Simulation summary

alpha-cristobalite SiO2 (101) surface carrying 4.9 × 10¹⁴ single silanols/cm², band of the bend of OH bonded to Si (mixed with the Si-O stretch of OH bonded to Si; motion of the slab's own bonds; the higher in wavenumber of 2 such; one mode per cell) at the reacting site before the step O-SiMe3* + AlMe2(OiPr) → O-AlMe(OiPr)* + SiMe4 (earlier: SiMe3(NMe2) binds at O-H and loses NMe2 as HNMe2), simulation cell of 1.6 nm² by GGA-PBEsol (remark: not checked against measurements) → IR band intensity per simulation cell (electric field along the surface normal) 5.0 km/mol